DFT results

DFT-r2SCAN predicts that BaAgAlF6 [P312] (at 1.5 GPa) has a median energy of the optical transitions of 14.63 eV.

HSE06+BSE gives MgTe [P42/mnm] (+1% uniaxial strain along [100], other dimensions held) a median energy of the optical transitions of 4.357 eV.

DFT-r2SCAN predicts that pyrite-type GeN2 (-3% [111] uniaxial strain) has a median energy of the optical transitions of 9.021 eV, an energy relative to the unstrained cell of 15.86 meV/atom and a uniaxial stress, positive in tension of -19.41 GPa.

DFT-r2SCAN predicts that Pb2Sn2STe3 [P4mm, No. 99] has a median energy of the optical transitions of 2.108 eV.

r²SCAN+D3(BJ) predicts that silver gold sulfide (AgAuS) [Ima2, No. 46] has a median energy of the optical transitions of 4.010 eV.

DFT-PBEsol gives cubic double perovskite barium magnesium tungstate a median energy of the optical transitions of 8.136 eV.

HSE06+BSE gives SbTeBr [P3m1, No. 156] a median energy of the optical transitions of 3.116 eV.

DFT (LDA) predicts that rhombohedral AgBiSe2 [R-3m] (at 3 GPa) has a median energy of the optical transitions of 2.162 eV.